First-principles data

PbCdTe2 in R-3m
functional: PET-MAD-S 1.6 (machine-learned potential)
elastic constant C44: 21.24 GPa

InGaAl2O6 in R3
functional: MACE-MPA-0 (machine-learned potential)
elastic constant C44: 85.75 GPa
Poisson's ratio (Hill average): 0.291
longitudinal speed of sound in a polycrystal: 7.629 km/s
transverse speed of sound in a polycrystal: 4.140 km/s
elastic Debye temperature: 637.3 K

Cs2CdF4 in I4/mmm
functional: PBE+D3(BJ)
elastic constant C44: 8.14 GPa
Poisson's ratio (Hill average): 0.338
longitudinal speed of sound in a polycrystal: 3.392 km/s
transverse speed of sound in a polycrystal: 1.680 km/s
elastic Debye temperature: 202.2 K

CdCoO2 in R-3m
functional: MACE-MPA-0 (machine-learned potential)
elastic constant C44: 61.00 GPa

B2NP in R3m
functional: PET-OMat-S (machine-learned potential)
elastic constant C44: 184.2 GPa
Poisson's ratio (Hill average): 0.165
Vickers hardness (empirical estimate): 28.16 GPa
longitudinal speed of sound in a polycrystal: 12.16 km/s
transverse speed of sound in a polycrystal: 7.705 km/s
elastic Debye temperature: 1222 K

GaAlAsSb in P3m1
functional: PBE
remark: doubtful
elastic constant C44: 26.24 GPa
Poisson's ratio (Hill average): 0.285
Vickers hardness (empirical estimate): 4.100 GPa
longitudinal speed of sound in a polycrystal: 4.455 km/s
transverse speed of sound in a polycrystal: 2.442 km/s
elastic Debye temperature: 271.0 K

Na2CdSnTe4 in I-42m
functional: PET-OMAD-S (machine-learned potential)
elastic constant C44: 9.60 GPa
Poisson's ratio (Hill average): 0.330

BaSrZnAs2 in P3m1
functional: PET-OMat-S (machine-learned potential)
elastic constant C44: 23.68 GPa

FeSbO4 in I4_1md
functional: CHGNet 0.3.0 (machine-learned potential)
elastic constant C44: 56.06 GPa
Poisson's ratio (Hill average): 0.309
longitudinal speed of sound in a polycrystal: 6.008 km/s
transverse speed of sound in a polycrystal: 3.156 km/s
elastic Debye temperature: 465.2 K

CoPtNi in P3m1
functional: EAM (force field)
elastic constant C44: 53.79 GPa

Cs4RbCa2As3 in I4/mmm
functional: PBE
elastic constant C44: 7.63 GPa
highest zone-centre vibration of the computed cell: 174.1 cm⁻¹
energy of mixing from Rb5Ca2As3 and Cs5Ca2As3 in the I4/mmm structure: 4.284 meV/atom
Poisson's ratio (Hill average): 0.255
longitudinal speed of sound in a polycrystal: 2.819 km/s
transverse speed of sound in a polycrystal: 1.616 km/s

TaWMoP3 in P3m1
functional: PET-OMat-S (machine-learned potential)
elastic constant C44: 181.1 GPa